According to PBE, Ag1 Al1 Co1 [P3m1, No. 156] has a free-carrier plasma energy in the c direction of 5.493 eV, a directionally averaged resistivity–mean free path product of 10.93 10⁻¹⁶ Ω m² and a ρ_0 × λ (∥ c) of 11.85 10⁻¹⁶ Ω m².
According to PBE, Co1 Ga1 Ni1 Ti1 [P4mm, No. 99] (at the lattice parameters of TiCoNiAl) has a free-carrier plasma energy in the c direction of 3.176 eV, a directionally averaged resistivity–mean free path product of 12.23 10⁻¹⁶ Ω m², a bulk resistivity × MFP, basal plane of 11.25 10⁻¹⁶ Ω m² and a ρ_0 × λ (∥ c) of 14.79 10⁻¹⁶ Ω m².